formula & symmetry & functional & volume [Å³/atom] \\
\hline
Li$_3$Ag$_3$I$_5$Br & P3m1 & DFT-LDA & 24.9 \\